formula, space group, case, theory, remark, result
rock-salt ZnO, Fm-3m, "Al substituting for Zn, 1 in 16", r2SCAN meta-GGA, doubtful, substitution energy E_sub -2.09 eV
Mo₂W₂SeSTe₆, "Pm, monoclinic", -, rev-vdW-DF2, -, average volume per atom 24.0 Å³ per atom